Simulation summary

Task: estimate the r²SCAN result for NaAlH4 in I4_1/amd, no. 141.
Answer: formation energy from the elements -0.2 eV/atom
In the lab, NaAlH4 (I41/a) shows a formation enthalpy of -115.5 kJ/mol (298 K).

Task: estimate the HSE06 result for CoS3 in Pnnm, no. 58.
Answer: theoretical energy band gap 1.1 eV